{"compound": "HfO2(-111) (monoclinic, hydroxylated, 2.3 terminal OH + 2.3 bridging OH + 2.3 H2O per nm²)", "system": "O atom (bonded to Ru; accepting an H bond from O) of intact adsorbed RuO4, surface coverage 0.76 nm⁻²", "method": "r2SCAN ΔSCF on r2SCAN+rVV10 geometries", "remark": "its lab check passed, but had no case like this; a bond of the surface opens; less sure, as electrons probably drifted into a level that the hole pulls down", "O 1s core ionization energy (relative to the vacuum level of the surface with no adsorbate, calibrated using one experimental peak) [eV]": 535.39, "binding energy offset of the oxygen 1s photoemission peak from the substrate's own peak [eV]": 0.66, "screening component of the substrate-referenced oxygen 1s binding-energy shift [eV]": -1.21}
{"compound": "alpha-quartz SiO2", "space_group": "P3221", "system": "B on Si's site next to Mg on Si's site, in its lowest form at each charge", "method": "HSE", "remark": "the supercell may bias an open shell's anisotropy; not checked against measurements", "lowest principal value of the force dipole tensor at defect charge q = -2, Fermi level at the top of the valence band (positive when it dilates the crystal) [eV]": -3.6, "intermediate principal value of the elastic dipole tensor (positive = expansive) for charge state -2, Fermi level at the VBM [eV]": 0.2, "largest principal elastic dipole component, q = -2, Fermi level referenced to and set at the VBM (positive sign for lattice dilation) [eV]": 6.5}